{"compound": "monoclinic ZrO2", "space_group": "P2_1/c, #14", "system": "Cl_O center, on O bonded to 3 Zr at 2.09 Å on average, magnetization 1 μB per cell at charge 0 and 0 μB per cell at charge -1", "method": "HSE06", "remark": "such energies were too low in their lab check", "E_abs for electron photoemission to the conduction band from q = -1 (vertical) [eV]": 0.77}
{"compound": "monoclinic Ga2O3", "system": "Au_Ga center, on Ga bonded to 6 O at 2.00 Å on average, magnetization 1 μB per cell at charge -1 and 0 μB per cell at charge -2", "method": "HISS", "remark": "it has rearranged away from the named sites; such values missed their lab check", "E_abs for electron photoemission to the conduction band from q = -2 (vertical) [eV]": 2.85}